monoclinic HfO2, Li at the Hf position (Li_Hf), M_tot = 0 μ_B at q = -1, M_tot = 1 μ_B at q = -2, metastable state at q = -2 by DD-r2SCAN (remark: one charge is never the lowest (negative U); the carrier changes its orbital on the way; one vibration describes it poorly; from an extrapolated curve; such barriers missed their lab check, and real ones can be far lower) → classical electron capture barrier at charge -1 from the configuration coordinate diagram 0.00 eV, Marcus barrier for electron capture in charge state -1 0.03 eV
4H-SiC, Co at the Si position (Co_Si), at the h site of Si, total magnetic moment 1 μ_B for q = 0 and 2 μ_B for q = -1, metastable configuration for q = -1 by DFT (r2SCAN) (remark: from an extrapolated curve; such barriers missed their lab check, and real ones can be far lower) → classical electron capture barrier at charge 0 from the configuration coordinate diagram 0.74 eV, classical barrier for hole capture at charge state -1 (configuration-coordinate diagram) 0.78 eV
β-Si3N4, Si–vacancy defect pair (Si_N–v_N), first N site 3-coordinate by Si, mean 1.73 Å, second N site 3-coordinate by Si, mean 1.74 Å, spin-only moments 1 μB (charge +3) and 0 μB (charge +2) by DFT (r2SCAN) (remark: the pair isn't bound at some charges; one charge would lose its carrier to a band; such barriers missed their lab check, and real ones can be far lower) → classical barrier for hole capture at charge state +2 (configuration-coordinate diagram) 0.40 eV
diamond cubic Si, substitutional Mn impurity (Mn_Si), spin-polarized, total moment 2 μB at charge state +1 and 3 μB at charge state 0 by HISS (remark: may be a broken-symmetry spin state; the carrier changes its orbital on the way; from an extrapolated curve; such barriers missed their lab check, and real ones can be far lower) → classical electron capture barrier at charge +1 from the configuration coordinate diagram 1.49 eV, classical barrier for hole capture at charge state 0 (configuration-coordinate diagram) 0.17 eV